Calculated properties

[r2SCAN + SOC] ordered W0.5Mo0.5Se1.5S0.5 (space group P3m1): spin splitting of the valence band = 1 meV, CB spin splitting = 3 meV
[r2SCAN + SOC] KPaGeO5 (space group C2/c): spin splitting of the valence band = 0.00 meV, valence-band linear Rashba/Dresselhaus spin-splitting coefficient = 0.00 eV Å, CB spin splitting = 0.00 meV, conduction-band spin-splitting constant α = 0.00 eV Å
[r2SCAN + SOC] LuRaSi4N7 (space group P6_3mc): spin splitting of the valence band = 0.00 meV, CB spin splitting = 0.00 meV
[r2SCAN + SOC] RbLuN4H8 (space group C2/c): spin splitting of the valence band = 0.00 meV, valence-band linear Rashba/Dresselhaus spin-splitting coefficient = 0.00 eV Å, CB spin splitting = 0.00 meV, conduction-band spin-splitting constant α = 0.00 eV Å
[r2SCAN + SOC] C6H6CdN10O2S (space group P-1): spin splitting of the valence band = 0.00 meV, valence-band linear Rashba/Dresselhaus spin-splitting coefficient = 0.00 eV Å, CB spin splitting = 0.00 meV, conduction-band spin-splitting constant α = 0.00 eV Å
[r2SCAN + SOC] InRb3Br6 (space group P2_1/c): spin splitting of the valence band = 0.00 meV, valence-band linear Rashba/Dresselhaus spin-splitting coefficient = 0.00 eV Å, CB spin splitting = 0.00 meV, conduction-band spin-splitting constant α = 0.00 eV Å
[r2SCAN + SOC] C18H13N3O3 (space group P-1): spin splitting of the valence band = 0.00 meV, valence-band linear Rashba/Dresselhaus spin-splitting coefficient = 0.00 eV Å, CB spin splitting = 0.00 meV, conduction-band spin-splitting constant α = 0.00 eV Å
[r2SCAN + SOC] C30H30N6O4 (space group P-1): spin splitting of the valence band = 0.00 meV, valence-band linear Rashba/Dresselhaus spin-splitting coefficient = 0.00 eV Å, CB spin splitting = 0.00 meV, conduction-band spin-splitting constant α = 0.00 eV Å
[r2SCAN + SOC] Tl2CsAsCl6 (space group R-3): spin splitting of the valence band = 0.00 meV, valence-band linear Rashba/Dresselhaus spin-splitting coefficient = 0.00 eV Å, CB spin splitting = 0.00 meV, conduction-band spin-splitting constant α = 0.00 eV Å
[r2SCAN + SOC] RuLi2H6 (space group Immm): spin splitting of the valence band = 0.00 meV, valence-band linear Rashba/Dresselhaus spin-splitting coefficient = 0.00 eV Å, CB spin splitting = 0.00 meV, conduction-band spin-splitting constant α = 0.00 eV Å
[r2SCAN + SOC] niocalite NbCa7Si4O17F: spin splitting of the valence band = 0.00 meV, CB spin splitting = 4 meV
[r2SCAN + SOC] CsBa2(N3)5 (space group Pnma): spin splitting of the valence band = 0.00 meV, valence-band linear Rashba/Dresselhaus spin-splitting coefficient = 0.00 eV Å, CB spin splitting = 0.00 meV, conduction-band spin-splitting constant α = 0.00 eV Å
[r2SCAN + SOC] Cd2CaCs3F9 (space group P-3m1): spin splitting of the valence band = 0.00 meV, valence-band linear Rashba/Dresselhaus spin-splitting coefficient = 0.00 eV Å, CB spin splitting = 0.00 meV, conduction-band spin-splitting constant α = 0.00 eV Å
[r2SCAN + SOC] C12H10O2 (space group P2_1/c): spin splitting of the valence band = 0.00 meV, valence-band linear Rashba/Dresselhaus spin-splitting coefficient = 0.00 eV Å, CB spin splitting = 0.00 meV, conduction-band spin-splitting constant α = 0.00 eV Å
[r2SCAN + SOC] C17H15N3O4S (space group P-1): spin splitting of the valence band = 0.00 meV, valence-band linear Rashba/Dresselhaus spin-splitting coefficient = 0.00 eV Å, CB spin splitting = 0.00 meV, conduction-band spin-splitting constant α = 0.00 eV Å
[r2SCAN + SOC] HfTlLiF6 (space group P-31c): spin splitting of the valence band = 0.00 meV, valence-band linear Rashba/Dresselhaus spin-splitting coefficient = 0.00 eV Å, CB spin splitting = 0.00 meV, conduction-band spin-splitting constant α = 0.00 eV Å
[r2SCAN + SOC] H4N2SO2 (space group Fdd2): spin splitting of the valence band = 0.00 meV, CB spin splitting = 0.00 meV
[r2SCAN + SOC] CaYAgTe3 (space group P21/m): spin splitting of the valence band = 0.00 meV, valence-band linear Rashba/Dresselhaus spin-splitting coefficient = 0.00 eV Å, CB spin splitting = 0.00 meV, conduction-band spin-splitting constant α = 0.00 eV Å
[r2SCAN + SOC] HfAg2As2O6 (space group C2/m): spin splitting of the valence band = 0.00 meV, valence-band linear Rashba/Dresselhaus spin-splitting coefficient = 0.00 eV Å, CB spin splitting = 0.00 meV, conduction-band spin-splitting constant α = 0.00 eV Å
[r2SCAN + SOC] CuNaCl2 (space group Pnma): spin splitting of the valence band = 0.00 meV, valence-band linear Rashba/Dresselhaus spin-splitting coefficient = 0.00 eV Å, CB spin splitting = 0.00 meV, conduction-band spin-splitting constant α = 0.00 eV Å
[r2SCAN + SOC] HgKP3O9 (space group P2_12_12_1): spin splitting of the valence band = 6 meV, CB spin splitting = 0.00 meV
[r2SCAN + SOC] Cs2ZnPb (space group Cmcm): spin splitting of the valence band = 0.00 meV, valence-band linear Rashba/Dresselhaus spin-splitting coefficient = 0.00 eV Å, CB spin splitting = 0.00 meV, conduction-band spin-splitting constant α = 0.00 eV Å
[r2SCAN + SOC] indium orthoniobate (space group Pnc2): spin splitting of the valence band = 6 meV, CB spin splitting = 64 meV
[r2SCAN + SOC] ZnSn2O5 (space group Cmcm): spin splitting of the valence band = 0.00 meV, valence-band linear Rashba/Dresselhaus spin-splitting coefficient = 0.00 eV Å, CB spin splitting = 0.00 meV, conduction-band spin-splitting constant α = 0.00 eV Å
[r2SCAN + SOC] ordered Mg0.75Zn0.25O (space group Cmmm): spin splitting of the valence band = 0.00 meV, valence-band linear Rashba/Dresselhaus spin-splitting coefficient = 0.00 eV Å, CB spin splitting = 0.00 meV, conduction-band spin-splitting constant α = 0.00 eV Å
[r2SCAN + SOC] AuRbTe2 (space group P4/mbm): spin splitting of the valence band = 0.00 meV, valence-band linear Rashba/Dresselhaus spin-splitting coefficient = 0.00 eV Å, CB spin splitting = 0.00 meV, conduction-band spin-splitting constant α = 0.00 eV Å
[r2SCAN + SOC] CuAgTl2I4 (space group I-42m): spin splitting of the valence band = 30 meV, valence-band linear Rashba/Dresselhaus spin-splitting coefficient = 0.14 eV Å, CB spin splitting = 12 meV, conduction-band spin-splitting constant α = 0.28 eV Å
[r2SCAN + SOC] InMgRbCl6 (space group P312): spin splitting of the valence band = 18 meV, valence-band linear Rashba/Dresselhaus spin-splitting coefficient = 0.07 eV Å, CB spin splitting = 0.00 meV
[r2SCAN + SOC] RbYbCl3 (space group P63/mmc): spin splitting of the valence band = 0.00 meV, valence-band linear Rashba/Dresselhaus spin-splitting coefficient = 0.00 eV Å, CB spin splitting = 0.00 meV, conduction-band spin-splitting constant α = 0.00 eV Å
[r2SCAN + SOC] skutterudite iridium triphosphide: spin splitting of the valence band = 0.00 meV, valence-band linear Rashba/Dresselhaus spin-splitting coefficient = 0.00 eV Å, CB spin splitting = 0.00 meV, conduction-band spin-splitting constant α = 0.00 eV Å
[r2SCAN + SOC] AuMgLaP2 (space group P3m1): spin splitting of the valence band = 27 meV, valence-band linear Rashba/Dresselhaus spin-splitting coefficient = 0.63 eV Å, CB spin splitting = 4 meV, conduction-band spin-splitting constant α = 0.21 eV Å
[r2SCAN + SOC] La2NCl2F (space group Ibam): spin splitting of the valence band = 0.00 meV, valence-band linear Rashba/Dresselhaus spin-splitting coefficient = 0.00 eV Å, CB spin splitting = 0.00 meV, conduction-band spin-splitting constant α = 0.00 eV Å